Calculated properties

| formula | symmetry | experimental value | method | remark | result |
|---|---|---|---|---|---|
| BeEuSi | P63/mmc, no. 194 | - | r²SCAN+rVV10 | - | volume 19.4 Å³/atom |
| Ga3NbZr4 | I4/mcm, no. 140 | - | DFT-PBE | - | density 7.14 g/cm³; energy above competing phases 2 meV/atom; cohesive energy 5.46 eV/atom; states at Fermi level 1.13 per eV per atom |
| TcCoO3 | Fddd, no. 70 | - | r²SCAN+U | - | largest atomic moment 2.55 μB; magnetisation 0.00 T; lead of parallel spins over the best other order -166 meV per magnetic atom |
| Mn2NiTeO6 | P21/c, no. 14 | - | r²SCAN+U | - | net magnetic moment 0.00 μB/atom |
| Al(OH)F2·H2O | Cm, no. 8 | - | r²SCAN+rVV10 | - | formation energy -2.25 eV/atom |
| NaCl-type SrSe | - | optical gap 3.73 eV (NaCl type, 300 K, absorption edge) | G0W0 with the Bethe-Salpeter equation (from r²SCAN) | estimated for the indirect exciton, with the direct one at 4.36 eV | theoretical optical gap by G0W0 and the Bethe-Salpeter equation 3.76 eV |
| InHg2KO4 | P2/m, no. 10 | - | hybrid DFT (HSE06) | - | theoretical least direct gap 2.66 eV |
| WTl3O3F3 | P21, no. 4 | - | PBEsol, on the structure from r²SCAN+rVV10, of the electrons alone | - | refractive index in PBEsol 2.088; birefringence in PBEsol 0.158 |